rSCAN gives orthorhombic AgNCO (space group Cmcm, no. 63) (remark: doubtful: it includes the strain energy of another functional's geometry) a formation energy per atom of 0.3 eV atom⁻¹.

r2SCAN predicts that tetragonal RhIr2V (space group P4/mmm, no. 123) (+1% biaxial strain in the (110) plane) has a minimum optical phonon frequency ω_min at the Γ point (imaginary modes negative) of 96.67 cm⁻¹.